Calculated properties

Crystal; Space group; System; Functional; Remark; Calculated bandgap [eV]; experiment
CaSe3; Pc, no. 7; on the lattice of BaSe3; HSE06 hybrid DFT; doubtful: it relaxed to a cell whose proportions differ from the given one's by over 8%; 1.64; -
Ag2SrP2; I4/mmm, no. 139; -; HISS; -; 0.00; -
hexagonal molybdenum disilicide; -; +2.4% biaxial strain in the (10-10) plane, other dimensions held; HSE06 hybrid DFT; -; 0.57; -
HgZn2SSe2; Imm2; -; TASK; -; 1.62; -
AlGaPSb; P2221, no. 17; -; HSE06 hybrid DFT; -; 1.06; -
RuOsCaO6; P312, no. 149; on the lattice of SrOsRuO6; HSE06 hybrid DFT; doubtful; 1.46; -
TiGe2O6; P-31m; on the lattice of ZrGe2O6; r2SCAN meta-GGA; -; 2.25; -
CaSrI3Br; C2/m, no. 12; -; M05; -; 5.88; -
Rh5Nb; Cmmm, no. 65; -2.4% biaxial strain in the (001) plane; HISS; -; 0.00; -
Pd2LaSi; R-3m, no. 166; on the lattice of LaPd2Ga; HSE06 hybrid DFT; -; 0.00; -
InZnPtBa; R3m, no. 160; +0.75% uniaxial strain along [0001]; r2SCAN meta-GGA; -; 0.00; -
A15 vanadium-gallium; -; -3% biaxial strain in the (001) plane; HSE06 hybrid DFT; -; 0.00; unstrained V3Ga (β, Cr3Si type, Pm-3n): band gap 0 eV (a metal, no gap)
Al4InP3As2; Imm2, no. 44; -2.4% biaxial strain in the (001) plane; HSE06 hybrid DFT; -; 1.95; -
RhRu2; I4/mmm, no. 139; -; DFT (PBEsol); -; 0.00; -
Ag2AsS3; Imm2, no. 44; -1.5% biaxial strain in the (100) plane; r2SCAN meta-GGA; -; 0.00; -
tetragonal LaOF; P4/nmm; -; r2SCANh; -; 6.02; -
SnCdLi2Br6; R3, no. 146; -; r2SCAN meta-GGA; -; 2.83; -
MoSnS2Te2; C2; -; GLLB-SC; -; 1.28; -
tellurium; P3121, no. 152; +4.5% shear strain between [0001] and [1-100]; HSE06 hybrid DFT; -; 0.81; unstrained Te (P3121): band gap 0.33 eV (0 K)
Ga5InB2P8; R3m, no. 160; on the lattice of InGa5B2As8; HISS+SOC; -; 1.04; -
Ga2BeTe3Se; P1, no. 1; -; HSE06 hybrid DFT; -; 1.71; -
InCoPt2; P4/mmm, no. 123; on the lattice of Pt2AuIn; WC; -; 0.00; -
VCa2I6; P-31m, no. 162; -; HSE06+D3; -; 4.01; -
L21 Zn2AgAu; -; on the lattice of ScAgZn2; HSE06 hybrid DFT; -; 0.00; -
WSc6O12; R-3, no. 148; on the lattice of Ti6WO12; PBEsol+U; -; 3.13; -
Ru2MoZr3; P4/mmm, no. 123; -; PBEsol+DMFT; -; 0.00; -
PbCsSbBr6; P312, no. 149; -; DFT-LDA; -; 2.63; -
CdZn2STe2; I-4m2; +3% uniaxial strain along [001]; DD-PBE0; -; 1.52; -
Mg3Zn2S3Se2; R3m; -; M05-2X; -; 5.55; -
Pt2Ti2GeC; R3m, no. 160; -; WC; -; 0.66; -
AlRh3; P63/mmc, no. 194; on the lattice of Rh3In; DFT (PBEsol); -; 0.00; -
barium hexafluorostannate; Fm-3m, no. 225; -0.8% biaxial strain in the (001) plane; SCAN; -; 6.81; -